formula, system, functional, remark, XPS chemical shift of Fe 2p3/2 vs. Fe bonded to 5 C in Fe(CO)₅(g) [eV]
(0001)-oriented α-Al₂O₃ with its surface hydroxylated to 15.3 bridging OH per nm², "Fe atom (in C4FeO4; bonded to 4 C, and to O of the surface) of the adsorbed product of the step Fe(CO)5 → Fe(CO)4* + CO, coverage = 0.73/nm2", HSE06 ΔSCF on r2SCAN+rVV10 geometries, "not checked against measurements; the product may have lower forms; less sure, as electrons probably drifted into a level that the hole pulls down; less sure for a transition metal in a compound", -2.59